Task: estimate the PBEsol result for fergusonite YNbO4 (C2/c, monoclinic) (+0.75% uniaxial strain parallel to [001]).
Answer: ε(0) 20.9

Task: estimate the PBE result for TiV2NbO8 (Pmmm).
Answer: D(E) averaged from about 0.4 eV below to about 0.4 eV above EF 0.491 states/eV per atom, spin polarization P close to the Fermi level 78.09 % and highest spin moment of any atom 1.304 Bohr magnetons

Task: estimate the HSE06@PBE result for Zr3HfO8 (Amm2, orthorhombic).
Answer: calculated direct gap Eg,dir 6.225 eV

Task: estimate the PBE+D3(BJ) result for HfPtS4 (P2/m, monoclinic) (-4.5% uniaxial strain parallel to [001]).
Answer: lattice parameter a 5.707 Å, unit-cell edge length b 3.618 Å, unit cell dimension c 5.598 Å, theoretical density 7.231 g cm⁻³, mean NN distance 2.437 Å and shortest Pt–neighbor distance in the first coordination shell 2.419 Å